Crystal & Space group & Case & Functional & Remark & Highest Γ-point phonon frequency [cm-1] \\
\hline
Ti$_{2}$CuAg$_{3}$ & P$\bar{6}$m2 & -0.75% biaxial strain in the (11-20) plane & EAM (force field) & without LO-TO splitting & 306 \\
MnSnTaS$_{6}$ & P3m1 & - & r²SCAN+rVV10 & without LO-TO splitting & 391 \\
Au$_{2}$AgZn & P4/mmm & - & PBEsol & without LO-TO splitting & 177 \\
RbBa2TaO5 & Immm & -0.8% biaxial strain in the (010) plane & r²SCAN+D3(BJ) & without LO-TO splitting & 693 \\